## B3Ir2 (space group No. 194)
LDA results
volume: 10.0 Å³ per atom

## reidite (ZrSiO4) (space group I41/a), -0.75% biaxial strain in the (110) plane
HSE results
lattice constant c: 10.41 Å
density: 5.237 g/cm³
mean distance to the nearest neighbour: 1.727 Å
shortest distance from O to its first shell of neighbours: 1.644 Å
longest distance from O to its first shell of neighbours: 1.648 Å
strain normal to the (110) plane: 0.561 %
experiment: unstrained ZrSiO4 (reidite, scheelite type, I41/a): density 5.16 g/cm³; unstrained ZrSiO4 (scheelite, I41/a): c = 10.511 Å

## C5Si2Ti2W (space group No. 156)
PET-OMat-S (machine-learned potential) results
lowest optical phonon at the zone centre (negative if imaginary): 67.16 cm⁻¹

## ordered Ru3Al2Si0.5Ge0.5 (space group No. 12), uniaxial [100] strain of -1%
GGA-PBEsol results
density of states within about 0.4 eV of the Fermi level: 0.559 states/eV per atom
energy relative to the unstrained cell: 1.364 meV/atom
uniaxial stress, positive in tension: -3.309 GPa

## LuMg3N3O3Y2 (space group No. 12)
GGA-PBEsol results
volume: 12.3 Å³ per atom

## HfPtS4 (space group No. 12)
rSCAN results
remark: doubtful: it includes the strain energy of another functional's geometry
energy of formation: -1.05 eV per atom

## ordered Mg0.5Cd0.5Se0.5Te0.5 (space group No. 160), -1% equibiaxial strain in (10-10)
evGW0@PBEsol results
computed band gap: 1.94 eV

## sinoite (N2OSi2)
TASK results
mean electron mass: 0.47 electron masses

## CdO7Si2Ti (space group No. 5)
QSGW results
computed band gap: 6.41 eV

## Bi3Fe2O9Sc (space group No. 12)
GGA-PBEsol results
net moment: 0.38 μB per atom

## Ir6NbW (space group No. 187)
r²SCAN results
energy of formation: -0.53 eV per atom

## O8SnTi2Zn2 (space group No. 12)
LC-ωPBE results
lowest optical phonon at the zone centre (negative if imaginary): 49.03 cm⁻¹